| formula | case | theory | remark | Gibbs energy rise at 25 °C (between the two points that set ωB97M-V's barrier) [kJ/mol] |
|---|---|---|---|---|
| wet-etch step in which H2SO4 in water breaks the Ga-N bond of the GaN cluster model Ga(OH)2(H2O)-NHGa(OH)2(H2O) | microsolvated by 3 additional H2O, c(preassociated etchant) = 1 mol/L, entering ligand first adds to the metal center | B3LYP-D4/C-PCM | this method missed its lab check; the metal has fewer neighbors than in many solids, so may react far more easily than its film; the metal may hold too few waters; ωB97M-V's barriers on metals are below measured ones; forms with a further bridge, which can be much lower, were left out | 70.6 |
| aqueous cleavage of the Si-Si bond of SiH2(OH)-SiH2PH2 (a cluster model of phosphorus-doped silicon) by HF | explicit solvation by 3 further H2O, 1 mol dm⁻³ etchant, by an associative mechanism | B3LYP-D4/C-PCM | this method missed its lab check | 96.2 |
| Si–O bond cleavage in Si(OH)3-OSiH3 (SiO2 cluster model) by acetic acid in aqueous solution | explicit solvation by 3 further H2O, 1 mol dm⁻³ etchant, by an associative mechanism | B3LYP-D4/C-PCM | this method missed its lab check | 71.9 |
| aqueous cleavage of the Ga-N bond of [Ga(OH)3-NH2]⁻ (a cluster model of GaN in an alkali) by H2O2 (keeping its O-O bond) | explicit solvation by 3 further H2O, 1 mol dm⁻³ etchant, mechanism in which the metal first coordinates the new ligand | B3LYP-D4/C-PCM | this method missed its lab check; the metal has fewer neighbors than in many solids, so may react far more easily than its film; the metal may hold too few waters; ωB97M-V's barriers on metals are below measured ones | 21.7 |